DFT results

When the band of the Si-O stretch of OH bonded to Si (mixed with the bend of OH bonded to Si; motion of the slab's own bonds; the lower in wavenumber of 2 such; 2 modes per cell) at the reacting site before the step O-SiMe3* + SiH2Cl2 → O-SiH2Cl* + SiMe3Cl (earlier: SiMe3(NMe2) binds at O-H and loses NMe2 as HNMe2) on alpha-cristobalite SiO<sub>2</sub> (101) surface carrying 4.9 × 10¹⁴ single silanols/cm² (1.6 nm² cell) is calculated with DFT-PBEsol (remark: such values missed their lab check in r2SCAN+rVV10), the ω<sub>harm</sub> (intensity-weighted mean) is 884 1/cm.